DFT results

1. TaWNiCu (Pmmm): PBEsol polycrystalline shear wave velocity 2.393 km s⁻¹, Debye temperature derived from elastic moduli 334.5 K
2. orthorhombic ZnHgSeTe (No. 24), under an applied pressure of 8 GPa: PBE0-1/3 (remark: without LO-TO splitting) highest Γ-point phonon frequency 260 1/cm